Calculated properties

| Compound | Case | Method | Remark | d_min(O_ads-Mo_surf) [angstrom] | d_min(Ti_ads-O_surf) [angstrom] | Largest Ti-O bond length change upon adsorption [angstrom] | Largest C-O bond length change upon adsorption [angstrom] | Largest C-H bond length change upon adsorption [angstrom] |
|---|---|---|---|---|---|---|---|---|
| Ti(OiPr)4 adsorbed on Mo(110), with half a layer of O in threefold hollows (2×1) | not dissociated, surface concentration 0.55E14 cm-2 | r²SCAN+rVV10 | at best metastable, as a reacted form is lower in r2SCAN+rVV10 | 2.15 | 2.08 | 0.201 | 0.049 | 0.031 |